According to r2SCAN, AgHf in P2₁/m (constrained to the HfPd lattice) has an avg. NN distance r_NN of 2.705 Å and an average nearest-neighbor distance at the 9-coordinate Ag site of 2.821 Å.

At the r2SCAN+rVV10 level, HfS3 in P21/m (-4.5% uniaxial strain along [010]) shows a strain energy per atom of 23.12 meV/atom and a longitudinal stress in uniaxial tension (+) or compression (−) of -8.238 GPa.

At the r2SCAN level, K₃Nb₂O₈Y in P-3m1 shows a formation energy of -2.84 eV/atom.

At the r2SCAN level, BeCd₃Te₄ in Pmm2 shows a mass density of 5.611 g/cm³, an avg. NN distance r_NN of 2.651 Å, an a of 4.443 Å, a b of 8.949 Å, a cell parameter along the c axis of 6.376 Å and an average nearest-neighbor distance at the 4-coordinate Be site of 2.515 Å.